Relaxed structures from a DFT study of a free-standing (110) film of 6 cation layers cut from rutile (P42/mnm) TiO2; 2×1 cell, bare, doped with 1 Ba for Ti and 1 O vacancy per 38 Å² cell

They can include metastable forms, forms that only their symmetry keeps from distorting, and reference structures, such as a clean host or a free molecule. Many lattices were held, and may come from another functional. Learned potentials proposed many of the starting structures, and made any amorphous part.

A film (1 Ba, 47 O and 23 Ti atoms), relaxed in r2SCAN+rVV10:
71
Lattice="5.9013 0 0 0 6.4826 0 0 0 32.9" pbc="T T F"
O 0.103 3.215 6.986
O 3.053 3.215 6.985
Ti 1.58 3.21 8.044
Ti 4.529 3.21 8.044
O 1.577 1.19 8.148
O 4.528 1.19 8.148
O 1.577 5.233 8.16
O 4.528 5.233 8.16
Ti 0.101 6.454 8.495
Ti 3.052 6.454 8.496
O 0.102 3.211 9.532
O 3.053 3.211 9.534
O 0.1 6.467 10.287
O 3.051 6.467 10.287
Ti 0.102 3.232 11.351
Ti 3.053 3.232 11.358
O 1.576 1.938 11.537
O 4.528 1.938 11.537
O 1.576 4.511 11.523
O 4.528 4.511 11.523
Ti 1.575 6.476 11.69
Ti 4.526 6.476 11.69
O 0.1 6.461 12.846
O 3.051 6.461 12.845
O 0.103 3.236 13.516
O 3.054 3.235 13.52
Ti 1.576 3.232 14.701
Ti 4.545 3.232 14.71
O 1.577 1.247 14.815
O 4.528 1.247 14.815
O 1.578 5.213 14.837
O 4.528 5.214 14.837
Ti 0.105 6.473 14.961
Ti 3.056 6.477 14.962
O 0.1 3.22 16.061
O 3.052 3.22 16.052
O 0.104 0.013 16.848
O 3.053 0.019 16.846
Ti 3.06 3.247 17.911
Ti 0.111 3.247 17.988
O 1.579 4.523 18.019
O 4.528 4.524 18.016
O 1.586 1.968 18.083
O 4.523 1.967 18.081
Ti 1.58 0.001 18.18
Ti 4.534 0 18.177
O 3.056 6.426 19.409
O 0.104 6.477 19.412
O 0.1 3.331 19.982
O 3.059 3.336 19.962
Ti 1.657 3.316 21.235
Ti 4.506 3.318 21.181
O 1.618 1.3 21.286
O 4.498 1.301 21.286
Ti 0.105 0.084 21.479
Ti 3.055 0.079 21.457
O 1.534 5.273 21.479
O 4.584 5.27 21.479
O 3.056 3.279 22.45
O 0.109 3.102 22.467
O 3.059 0.091 23.414
O 0.109 0.472 23.451
Ti 0.111 2.453 24.162
O 0.114 4.284 24.725
Ba 3.065 4.201 24.888
Ti 3.063 0.803 25.032
O 1.669 2.111 25.027
O 4.456 2.112 25.028
Ti 0.114 6.02 25.078
O 1.715 6.211 25.915
O 4.415 6.211 25.913

A film (1 Ba, 47 O and 23 Ti atoms), relaxed in r2SCAN+rVV10:
71
Lattice="5.9013 0 0 0 6.4826 0 0 0 34.2" pbc="T T F"
O 2.796 3.188 6.976
O 5.746 3.188 6.981
Ti 1.323 3.195 8.037
Ti 4.267 3.194 8.038
O 1.321 5.215 8.145
O 4.272 5.215 8.146
O 1.321 1.172 8.161
O 4.272 1.172 8.162
Ti 2.797 6.433 8.499
Ti 5.748 6.433 8.494
O 2.797 3.196 9.529
O 5.748 3.198 9.519
O 2.798 6.416 10.29
O 5.752 6.414 10.288
Ti 5.751 3.173 11.329
Ti 2.795 3.171 11.362
O 1.32 1.892 11.509
O 4.279 1.891 11.506
O 1.32 4.466 11.538
O 4.277 4.467 11.535
Ti 1.319 6.411 11.695
Ti 4.281 6.411 11.686
O 5.749 6.437 12.848
O 2.802 6.434 12.851
O 2.804 3.142 13.499
O 5.743 3.148 13.497
Ti 4.235 3.152 14.605
Ti 1.181 3.156 14.795
O 1.324 5.149 14.796
O 4.28 5.145 14.796
O 1.333 1.175 14.876
O 4.269 1.182 14.874
Ti 2.811 6.392 14.929
Ti 5.765 6.386 15.007
O 2.807 3.243 16.02
O 5.786 3.178 16.077
O 2.818 6.305 16.857
O 5.772 6.298 16.876
Ti 2.821 3.145 17.767
O 4.219 1.862 18.025
O 1.437 1.867 18.078
Ti 4.271 6.409 18.154
Ti 5.785 3.097 18.279
O 1.378 4.376 18.29
O 4.262 4.371 18.323
Ti 1.409 6.361 18.267
O 5.778 0.098 19.437
O 2.851 6.373 19.395
O 5.701 2.794 20.026
Ti 5.8 1.17 21.124
Ba 3.819 4.321 21.317
O 4.202 1.674 21.897
O 1.351 1.8 21.953
O 5.668 5.961 21.998
O 2.373 5.966 22.736
Ti 2.817 1.34 23.007
Ti 0.757 5.598 23.499
O 2.932 3.237 23.731
O 0.017 3.854 23.778
O 0.246 0.498 24.566
O 3.096 0.791 24.759
Ti 3.012 3.611 25.436
Ti 0.026 3.676 25.541
O 1.568 5.014 25.546
O 4.448 4.957 25.776
O 4.538 2.505 26.019
Ti 4.451 0.426 26.121
O 1.523 2.56 26.099
Ti 1.548 0.542 26.162
O 3.038 0.343 27.224
O 0.079 0.411 27.168

A film (1 Ba, 47 O and 23 Ti atoms), relaxed in r2SCAN+rVV10:
71
Lattice="5.9013 0 0 0 6.4826 0 0 0 34.7" pbc="T T F"
O 2.7 2.535 7.006
O 5.65 2.535 7.008
Ti 1.226 2.538 8.065
Ti 4.173 2.538 8.065
O 1.224 0.517 8.19
O 4.174 0.517 8.191
O 1.224 4.556 8.184
O 4.175 4.556 8.184
Ti 2.699 5.778 8.534
Ti 5.65 5.778 8.533
O 2.699 2.536 9.561
O 5.65 2.535 9.552
O 2.698 5.768 10.322
O 5.649 5.768 10.321
Ti 2.7 2.523 11.383
Ti 5.65 2.523 11.361
O 1.222 1.244 11.561
O 4.176 1.244 11.56
O 1.221 3.809 11.568
O 4.176 3.809 11.567
Ti 1.222 5.762 11.735
Ti 4.173 5.762 11.735
O 2.698 5.768 12.879
O 5.648 5.769 12.882
O 2.701 2.521 13.575
O 5.648 2.52 13.556
Ti 1.21 2.52 14.715
Ti 4.218 2.52 14.747
O 1.22 0.546 14.869
O 4.172 0.546 14.875
O 1.218 4.498 14.862
O 4.174 4.498 14.87
Ti 2.691 5.761 15.033
Ti 5.648 5.762 15.036
O 2.693 2.527 16.085
O 5.642 2.524 16.144
O 2.679 5.754 16.877
O 5.652 5.761 16.891
Ti 2.685 2.522 17.849
Ti 5.643 2.522 18.114
O 1.256 1.26 18.181
O 4.129 1.27 18.178
O 1.254 3.778 18.188
O 4.128 3.768 18.196
Ti 4.163 5.768 18.198
Ti 1.205 5.761 18.364
O 2.716 5.771 19.439
O 5.594 5.752 19.434
O 5.7 2.5 20.081
Ba 4.015 5.641 21.71
Ti 0.125 2.439 21.773
O 1.657 3.339 22.255
O 0.095 0.707 22.382
O 4.479 3.136 22.523
O 2.642 0.923 23.141
Ti 2.974 2.793 23.431
Ti 1.079 0.424 23.959
O 3.029 4.695 24.206
O 0.173 5.224 24.273
O 0.534 1.892 24.86
O 3.236 2.233 25.226
Ti 3.146 5.004 25.911
Ti 0.147 5.108 26.022
O 1.713 6.429 25.988
O 4.561 6.378 26.234
O 4.672 3.915 26.491
Ti 4.501 1.831 26.594
Ti 1.654 1.982 26.565
O 1.638 3.979 26.58
O 0.19 1.809 27.554
O 3.117 1.755 27.694

A film (1 Ba, 47 O and 23 Ti atoms), relaxed in r2SCAN+rVV10:
71
Lattice="5.9013 0 0 0 6.4826 0 0 0 33.3" pbc="T T F"
O 2.88 3.033 6.979
O 5.83 3.033 6.975
Ti 1.401 3.031 8.036
Ti 4.356 3.031 8.037
O 1.404 1.008 8.123
O 4.357 1.008 8.124
O 1.405 5.051 8.135
O 4.356 5.051 8.136
Ti 2.881 6.274 8.464
Ti 5.832 6.274 8.461
O 2.881 3.02 9.519
O 5.833 3.022 9.527
O 2.88 6.28 10.254
O 5.835 6.28 10.255
Ti 2.881 3.027 11.339
Ti 5.835 3.028 11.362
O 1.409 1.744 11.526
O 4.357 1.743 11.523
O 1.411 4.318 11.499
O 4.354 4.319 11.495
Ti 4.365 6.265 11.644
Ti 1.403 6.265 11.651
O 5.833 6.25 12.799
O 2.885 6.258 12.805
O 2.895 3.073 13.515
O 5.832 3.076 13.511
Ti 4.412 3.054 14.649
O 1.408 1.071 14.735
O 4.37 1.075 14.734
Ti 1.521 3.049 14.795
O 1.423 5.039 14.835
O 4.356 5.037 14.833
Ti 2.884 6.301 14.853
Ti 5.826 6.312 14.916
O 2.84 2.994 16.102
O 5.834 3.024 16.075
O 5.829 6.389 16.771
O 2.904 6.457 16.762
Ti 5.776 3.242 17.886
O 1.405 4.377 17.971
O 4.327 4.403 17.958
Ti 1.454 6.279 17.97
O 4.388 1.855 18.18
Ti 2.883 3.071 18.188
Ti 4.308 6.369 18.213
O 1.31 1.842 18.354
O 2.847 6.263 19.241
O 5.895 6.316 19.335
O 2.944 3.313 20.009
O 5.768 3.332 20.074
Ti 0.419 1.507 20.244
O 4.643 1.397 21.243
Ti 4.248 3.286 21.335
O 1.552 1.083 21.388
Ba 1.361 4.965 21.613
O 4.277 5.159 21.557
Ti 4.257 0.143 22.567
O 2.987 3.111 22.826
O 5.669 3.236 22.874
O 2.894 6.386 23.737
O 5.628 6.377 23.698
Ti 2.849 3.097 24.585
Ti 5.773 3.149 24.592
O 1.375 4.399 24.861
O 1.356 1.899 24.954
O 4.301 1.875 25
O 4.284 4.353 25.105
Ti 1.369 6.406 25.178
Ti 4.302 6.311 25.366
O 2.761 6.382 26.325
O 5.835 6.366 26.304

A film (1 Ba, 47 O and 23 Ti atoms), relaxed in r2SCAN+rVV10:
71
Lattice="5.9013 0 0 0 6.4826 0 0 0 33.3" pbc="T T F"
O 2.878 3.306 7.025
O 5.835 3.306 7.025
Ti 1.405 3.305 8.084
Ti 4.355 3.305 8.08
O 1.407 1.29 8.243
O 4.357 1.288 8.224
O 1.407 5.323 8.242
O 4.357 5.324 8.225
Ti 2.885 0.064 8.59
Ti 5.831 0.064 8.589
O 2.894 3.307 9.575
O 5.822 3.309 9.577
O 2.905 0.067 10.375
O 5.816 0.066 10.373
Ti 2.876 3.312 11.377
Ti 5.843 3.313 11.379
O 1.409 2.028 11.57
O 4.361 2.035 11.641
O 1.41 4.59 11.568
O 4.358 4.581 11.646
Ti 1.412 0.072 11.79
Ti 4.365 0.075 11.827
O 2.867 0.072 12.946
O 5.859 0.064 12.935
O 0.024 3.314 13.588
O 2.791 3.303 13.577
Ti 4.357 3.372 14.538
O 4.367 1.358 14.921
Ti 1.418 3.268 14.857
O 4.356 5.269 14.852
O 1.429 1.339 15.016
O 1.446 5.252 15.1
Ti 2.926 0.098 15.193
Ti 5.849 0.058 15.221
O 2.971 3.3 16.135
O 5.711 3.292 16.179
O 3.099 0.087 17.008
O 5.735 6.467 16.956
Ti 4.33 3.042 17.338
Ba 1.436 4.775 18.191
O 4.38 4.508 18.304
O 1.711 2.132 18.425
Ti 4.295 6.418 18.495
O 4.773 1.816 18.644
Ti 0.585 1.655 19.563
O 0.013 6.351 19.759
O 3.073 6.375 19.846
O 0.15 3.371 20.482
O 2.99 3.428 20.566
O 1.455 1.374 21.474
O 4.532 1.373 21.647
Ti 4.472 3.332 21.568
Ti 3.026 0.151 21.765
Ti 1.597 3.433 21.772
O 1.543 5.294 21.87
O 4.48 5.264 21.871
Ti 0.018 6.471 21.951
O 3.051 3.216 23.056
O 0.068 3.274 23.056
O 0.074 0.2 23.733
O 2.996 0.223 23.688
Ti 0.079 3.367 24.838
Ti 3.036 3.346 24.858
O 1.565 4.6 25.087
O 4.498 4.601 25.091
Ti 1.585 0.136 25.195
Ti 4.505 0.137 25.21
O 1.555 2.166 25.234
O 4.509 2.164 25.238
O 0.081 0.096 26.25
O 3.034 0.101 26.275

A film (1 Ba, 47 O and 23 Ti atoms), relaxed in r2SCAN+rVV10:
71
Lattice="5.9013 0 0 0 6.4826 0 0 0 33.2" pbc="T T F"
O 2.922 3.467 6.995
O 5.879 3.467 6.995
Ti 4.401 3.47 8.05
Ti 1.45 3.47 8.054
O 1.449 1.456 8.217
O 4.4 1.454 8.199
O 1.449 5.49 8.197
O 4.4 5.491 8.182
Ti 2.926 0.227 8.553
Ti 5.872 0.228 8.553
O 2.936 3.482 9.544
O 5.864 3.482 9.544
O 2.943 0.217 10.338
O 5.853 0.217 10.338
Ti 2.914 3.472 11.35
Ti 5.882 3.471 11.35
O 1.448 2.186 11.518
O 1.447 4.75 11.549
O 4.398 2.192 11.591
O 4.398 4.741 11.623
Ti 1.446 0.233 11.749
Ti 4.397 0.234 11.786
O 2.901 0.245 12.903
O 5.893 0.245 12.903
O 0.062 3.424 13.545
O 2.829 3.425 13.547
Ti 4.397 3.499 14.499
Ti 1.445 3.406 14.841
O 4.394 5.418 14.758
O 4.394 1.495 14.921
O 1.442 1.474 15.006
O 1.442 5.404 14.982
Ti 2.928 0.199 15.141
Ti 5.858 0.201 15.14
O 3.019 3.497 16.115
O 5.767 3.499 16.108
O 3.063 0.05 16.926
O 5.713 0.053 16.929
Ti 4.395 3.307 17.32
O 1.41 2.233 18.103
Ti 4.39 0.152 18.313
Ba 1.44 4.802 18.262
O 4.363 1.957 18.458
O 4.385 4.679 18.456
Ti 1.431 1.486 19.592
O 0.019 0.19 19.73
O 2.835 0.186 19.731
O 0.095 3.047 20.448
O 2.746 3.047 20.447
Ti 4.373 3.165 21.343
O 4.374 5.118 21.548
O 1.422 5.152 21.635
O 4.373 1.238 21.747
O 1.423 1.22 21.769
Ti 1.42 3.319 21.814
Ti 2.936 6.434 21.81
Ti 5.815 6.437 21.813
O 2.973 3.225 22.969
O 5.769 3.224 22.969
O 2.91 6.34 23.656
O 5.833 6.341 23.655
Ti 2.907 3.143 24.759
Ti 5.832 3.142 24.76
O 1.418 1.914 25.023
O 4.369 1.91 25.062
O 1.418 4.351 25.088
Ti 1.416 6.377 25.137
O 4.369 4.346 25.153
Ti 4.366 6.371 25.15
O 2.886 6.395 26.205
O 5.85 6.395 26.204

A film (1 Ba, 47 O and 23 Ti atoms), relaxed in r2SCAN+rVV10:
71
Lattice="5.9013 0 0 0 6.4826 0 0 0 33.4" pbc="T T F"
O 0.634 3.292 6.994
O 3.585 3.291 6.989
Ti 2.114 3.293 8.052
Ti 5.058 3.293 8.052
O 2.109 1.273 8.201
O 5.059 1.273 8.202
O 2.11 5.317 8.187
O 5.059 5.317 8.188
Ti 0.633 0.049 8.546
Ti 3.583 0.051 8.544
O 0.633 3.303 9.525
O 3.583 3.305 9.541
O 0.632 0.038 10.34
O 3.579 0.043 10.342
Ti 0.633 3.297 11.332
Ti 3.579 3.296 11.377
O 2.104 1.998 11.52
O 5.058 1.996 11.516
O 2.099 4.583 11.554
O 5.063 4.584 11.55
Ti 2.108 0.059 11.745
Ti 5.048 0.059 11.737
O 3.58 0.046 12.916
O 0.627 0.092 12.927
O 0.619 3.24 13.443
O 3.586 3.24 13.47
Ti 5.042 3.239 14.593
Ti 1.974 3.243 14.744
O 2.059 5.261 14.859
O 5.087 5.255 14.855
Ti 0.623 0.003 15.017
O 2.148 1.269 14.961
O 4.998 1.277 14.957
Ti 3.575 0.003 15.088
O 0.628 3.225 15.94
O 3.573 3.401 15.958
O 0.631 0.09 16.99
O 3.583 6.178 17.008
Ti 3.59 4.036 17.611
O 3.591 2.258 18.311
O 1.991 4.493 18.308
O 5.188 4.495 18.306
Ba 0.635 2.359 18.472
Ti 0.638 5.732 18.542
Ti 3.589 0.519 18.692
O 2.026 0.257 19.609
O 5.154 0.255 19.611
O 2.076 3.258 20.662
O 5.109 3.258 20.662
Ti 3.593 3.345 21.678
O 0.643 5.311 21.746
O 3.593 5.304 21.732
O 3.593 1.341 21.83
Ti 0.643 3.348 21.806
O 0.642 1.349 21.907
Ti 2.117 0.098 22.042
Ti 5.07 0.097 22.041
O 2.146 3.365 23.181
O 5.041 3.365 23.181
O 2.128 0.019 23.845
O 5.061 0.019 23.845
Ti 2.123 3.3 24.952
Ti 5.065 3.3 24.952
O 0.644 2.061 25.235
O 3.595 2.061 25.253
O 0.644 4.517 25.31
O 3.595 4.515 25.33
Ti 0.645 0.049 25.357
Ti 3.596 0.047 25.361
O 2.117 0.07 26.411
O 5.073 0.07 26.411
